Crystal  Case  Functional  Remark  Ionization potential (IP) [eV]
copper tungsten sulfide (Cu<sub>2</sub>WS<sub>4</sub>)  2D sheet, uniaxial strain of +4% in the sheet plane, transverse to the shortest primitive vector, no Poisson relaxation  DFT (PBEsol)  -  5.73
MoS2  sheet  DFT (r2SCAN)  -  6.09
ScSbSeTe<sub>2</sub>  2D sheet  DFT (PBE)  -  5.29
W<sub>2</sub>MoS<sub>6</sub>  2D sheet, +4.8% uniaxial strain along the shortest lattice vector  DFT (r2SCAN)  -  5.91
Al<sub>2</sub>SeS  2D sheet, at the lattice parameters of Ga<sub>2</sub>SeS  DFT (PBEsol)  -  6.00
gallium(II) sulfide (GaS)  2D sheet, biaxial in-plane strain ε = +1.5%  DFT (PBE)  -  6.15
SnGeSe2  sheet, +2.4% biaxial strain in its plane  LAK  doubtful  5.15
SnZnSe2  sheet  DFT (r2SCAN)  doubtful  5.52
YOCl  sheet  DFT (r2SCAN)  -  7.56
Al<sub>2</sub>BN<sub>3</sub>  2D sheet, biaxial in-plane strain ε = -1%  PBE+D3  -  5.34
W2MoS4Se2  sheet  DFT (r2SCAN)  doubtful  5.99
Mg2SnSe6S  sheet  vdW-DF  doubtful  6.29
Zr3TiS8  sheet, on the lattice of HfZr3S8  DFT (PBE)  -  6.42
GaAsP<sub>2</sub>  2D sheet, -0.75% uniaxial strain along the shortest lattice vector  HSE06@PBE  doubtful  5.92
PtZrTiS6  nanosheet, with the lattice vectors of HfZrTiS6  HSE03  -  6.80
WMoS4  sheet, +2% uniaxial strain in its plane, at right angles to a shortest lattice vector  DFT (r2SCAN)  -  5.94
gold(I) bromide (AuBr)  2D sheet  PBE0@PBE  -  6.39
Sn4N4Cl3Br  sheet, on the lattice of Ti4N4Cl3Br  DFT (PBEsol)  doubtful  5.82
aluminum nitride (AlN)  2D sheet, uniaxial strain of +1.6% parallel to the shortest primitive vector, no Poisson relaxation  DFT (PBE)  -  5.31
Sb2SeTe2  sheet, +1.2% biaxial strain in its plane  hybrid DFT (HSE06)  -  5.44
PbSn<sub>3</sub>O<sub>4</sub>  2D sheet  HSE06@PBE  doubtful  5.39
MoSeTe  2D sheet, uniaxial strain of +1.5% in the sheet plane, transverse to the shortest primitive vector  DFT (PBE)  doubtful  5.52
GeCrTe<sub>3</sub>  2D sheet, biaxial in-plane strain ε = +0.8%  DFT-LDA  -  5.16
InSbSeTe2  sheet  DFT (r2SCAN)  doubtful  5.02
gallium selenide (GaSe)  2D sheet  DFT (PBEsol)  -  5.85
In5GaTe4Se2  sheet, +3% biaxial strain in its plane  DFT (PBEsol)  -  5.45
In<sub>6</sub>Se<sub>5</sub>S  2D sheet  DFT (PBE)  doubtful  5.96
SnBiInTe<sub>4</sub>  2D sheet  DFT (PBE)  doubtful  4.84
HfPtS<sub>2</sub>Te<sub>2</sub>  2D sheet  RPBE  doubtful  4.58
Mg<sub>2</sub>H<sub>2</sub>O<sub>3</sub>  2D sheet  HSE06@PBE  -  5.11
boron nitride (BN)  2D sheet  DFT (PBE)  -  5.82
SnGeSb4Te8  sheet, -1.6% uniaxial strain in its plane, at right angles to a shortest lattice vector  DFT (PBE)  doubtful  5.03